Simulation summary

Q: What does HSE06+SOC give for GaSb/In0.1875Ga0.8125As0.25Sb0.75 on GaSb(110)?
A: The conduction band offset E_c(In0.1875Ga0.8125As0.25Sb0.75) − E_c(GaSb) is -0.380 eV, the valence band offset E_v(GaSb) − E_v(In0.1875Ga0.8125As0.25Sb0.75) is 0.094 eV, the calculated band gap E_g of GaSb is 0.593 eV and the calculated band gap E_g of In0.1875Ga0.8125As0.25Sb0.75 is 0.308 eV.

Q: What does HSE06+SOC give for the interface of InP with InAlAs (In fraction 0.1875) grown on InP(001)?
A: The conduction band offset E_c(In0.1875Al0.8125As) − E_c(InP) is 0.479 eV, the valence band offset E_v(InP) − E_v(In0.1875Al0.8125As) is -0.110 eV, the calculated band gap E_g of InP is 1.384 eV and the calculated band gap E_g of In0.1875Al0.8125As is 1.753 eV.

Q: What does HSE06+SOC give for the interface of InAlAs (In fraction 0.5625) with InGaP (In fraction 0.6875) grown on In0.6875Ga0.3125P(001)?
A: The conduction band offset E_c(In0.6875Ga0.3125P) − E_c(In0.5625Al0.4375As) is -0.055 eV, the valence band offset E_v(In0.5625Al0.4375As) − E_v(In0.6875Ga0.3125P) is 0.346 eV, the calculated band gap E_g of In0.5625Al0.4375As is 1.341 eV and the calculated band gap E_g of In0.6875Ga0.3125P is 1.632 eV.

Task: estimate the HSE06+SOC result for In0.6875Al0.3125Sb/In0.6875Ga0.3125Sb on In0.875Ga0.125Sb(001) (remark: a layer has next to no gap).
Answer: conduction band offset E_c(In0.6875Ga0.3125Sb) − E_c(In0.6875Al0.3125Sb) -0.425 eV, valence band offset E_v(In0.6875Al0.3125Sb) − E_v(In0.6875Ga0.3125Sb) -0.146 eV, calculated band gap E_g of In0.6875Al0.3125Sb 0.539 eV and calculated band gap E_g of In0.6875Ga0.3125Sb -0.032 eV